Computed values

According to r²SCAN+rVV10, F-43m CdTe(110) on P42/mnm GeO2(100) has a work per unit area to separate the interface into two free surfaces of 0.33 J m⁻², a minimum atom–atom distance between film and substrate of 2.40 Å and a potential step due to the interface dipole of -0.77 eV.
At the DFT (r2SCAN) level, crystalline Zr3YN4 on amorphous Al2O3, with 7 interfacial O atoms per nm² (remark: a learned potential made the glass) shows a Φm,vac (separated metal slab) of 4.328 eV.
According to r²SCAN+rVV10 with HSE06 band edges, HfSe3 (001) on top of KTaO3 (100) has a ΔEv (HfSe3 relative to KTaO3) of 0.23 eV and a ΔEc (HfSe3 relative to KTaO3) of -2.37 eV.
At the hybrid DFT (HSE06) level, interstitial F at the SiO2/Si(111) interface, abrupt model (1.95×10¹⁴ cm⁻²) (remark: another sort of site lies lower; an idealized interface; this method failed its lab check) shows an E(impurity at interface) − E(impurity in bulk Si) of -1.20 eV.
At the dielectric-dependent PBE0 level, 4H-SiC covered by amorphous Sn0.8Al0.2O1.9 (remark: a learned potential made the glass) shows a calculated insulator bandgap Eg of 3.454 eV.
At the dielectric-dependent PBE0 level, GaN covered by amorphous Nd2Si2O7 (remark: a learned potential made the glass; 4f levels left out) shows a calculated insulator bandgap Eg of 6.689 eV.
At the r²SCAN+rVV10 level, an Ag (111)/SrMg (111) junction shows a work per unit area to separate the interface into two free surfaces of 1.68 J m⁻², a minimum atom–atom distance between film and substrate of 2.72 Å and a work function of Ag minus that of SrMg of 1.44 eV.
According to r²SCAN+rVV10, an AlGaN2 (010) [wurtzite (10-10)]/YPO4 (110) junction has a work per unit area to separate the interface into two free surfaces of 0.88 J m⁻², a minimum atom–atom distance between film and substrate of 1.97 Å and a potential step due to the interface dipole of 0.03 eV.